Simulation summary

At the r²SCAN, contact part level, Ba₂FeTiO₆ (R-3m) (element: Fe) shows a contact hyperfine field at Fe of 27.5 T.